{"formula": "SiC", "sg": "F-43m", "case": "P on C's site at the C core of the 30° Shockley partial, Burgers vector 1/6⟨112⟩, line along ⟨110⟩, glide plane (111), core structure: glide set, with its core atoms paired along the line, one defect per 12.3 Å of line", "xc": "HSE06 on r2SCAN geometries", "remark": "the same calculation in r2SCAN missed its lab check in Si", "E_b to the dislocation (E_b > 0 attractive), E_F − E_VBM = 0.53 eV [eV]": 1.24, "E_b to the dislocation (E_b > 0 attractive), E_F − E_VBM = 2.23 eV [eV]": 1.24}